Computed values

At the HISS level, LiC₂O₂ (space group C2/m) ((010)-plane biaxial strain: +2%) shows a lowest q = 0 optical phonon frequency ν_opt (minus sign if imaginary) of 87.67 1/cm.
According to HSE06, Cd₄S₂SeTe (space group R3m) (+0.75% strain applied along the [11̄00] axis) has a calculated bandgap of 0.8 eV.
According to GFN1-xTB (tight binding), In₃Ga₄P₆As (space group R3m) ((0001)-plane biaxial strain: -1.5%) has an energy relative to the unstrained structure of 4.619 meV/atom and a ⟨σ∥⟩ (tension positive) of -2.114 GPa.
According to PET-OMat-S (machine-learned potential), CsSnTe₂S (space group P1) has a V/N of 41 A^3/atom.
According to PBEsol, CaGe₄O₉ (space group C2) ((010)-plane biaxial strain: -1%) has a V/N of 12 A^3/atom.
According to PBEsol, HfPtS₂ (space group R3̄m) has a ρλ perpendicular to the c-axis of 14.11 10⁻¹⁶ Ω m² and a ρ0λ along c of 11.54 10⁻¹⁶ Ω m².
At the PET-OMat-S (machine-learned potential) level, TiRhCuSi2 (space group I-4m2) shows a c44 of 50.88 GPa and a ν_VRH of 0.384.
According to r2SCAN, MgMn2O3 (space group C2/m) has a V/N of 10 A^3/atom.
At the PET-OMAD-S (machine-learned potential) level, CoAl₂ (space group I4/mmm) shows a lowest q = 0 optical phonon frequency ν_opt (minus sign if imaginary) of 223.4 1/cm.
At the non-SCC DFTB (tight binding) level, orthorhombic tridymite (SiO₂) (space group C222₁) ((100)-plane biaxial strain: +2%) shows an energy relative to the unstrained structure of 3.415 meV/atom and a ⟨σ∥⟩ (tension positive) of 1.911 GPa.
According to TASK, NaCl-type HgSe has a density of states N(E) averaged over approximately EF ± 0.4 eV of 0.452 states/eV per atom.
At the r2SCAN-L level, LaHgHfAs₃ (space group P2₁/m) shows a calculated bandgap of 0.0 eV.